Calculated properties

compound	case	theory	remark	solution energy referenced to bulk Hf [eV]	E_sol (ref. free Hf atom) [eV]
interstitial metal atom, Hf, in a-SiN:H with hydrogen concentration of 20 at.%	charge state q = +1, electron chemical potential at midgap, average over the cells' most stable sites	PBEsol on r2SCAN geometries	not checked against measurements; the glass is a bond-switching model; charge or spin leaves the guest in some cells; the glass settled further in some cells	0.88	-6.18